Na2W2O7 in Pnma
functional: a symmetry test for piezoelectricity
largest harvesting figure e31,f²/ε: 0.0 GPa
hydrostatic piezoelectric coefficient: 0.0 pC/N
largest piezoelectric shear coefficient: 0.0 pC/N
largest coupling of a shear thickness vibration: 0.0 %

KHg₂NbMo₂Te₂Se₄ in Cm
functional: DFT (r2SCAN)
energy of formation: -0.68 eV per atom

Tm3Pt4 in R-3
functional: DFT (r2SCAN)
volume: 19.5 Å³ per atom

HfNbCN in P4/mmm
functional: DFT (r2SCAN)
net moment: 0.00 μB per atom

Ba₃NTe in P6₃/mmc
functional: r²SCAN+rVV10
energy of formation: -1.17 eV per atom

GdB₃O₆ in P1̄
functional: DFT (r2SCAN)
largest atomic moment: 6.86 μB
magnetisation: 0.00 T
lead of parallel spins over the best other order: -1.3 meV per magnetic atom

Ag₂HgZn₂ in I4mm
functional: r²SCAN+rVV10
density: 11.01 g/cm³
energy above competing phases: 57 meV/atom
cohesive energy: 2.07 eV/atom
states at Fermi level: 0.22 per eV per atom

NiGe in Cmcm
functional: G₀W₀@r²SCAN
lifetime of electrons at 2 eV by G0W0: 10.5 fs
inelastic mean free path of electrons at 2 eV by G0W0: 10.3 nm
inelastic mean free path of electrons at 5 eV by G0W0: 2.3 nm
lifetime of holes at 2 eV by G0W0: 5.6 fs
inelastic mean free path of holes at 2 eV by G0W0: 0.8 nm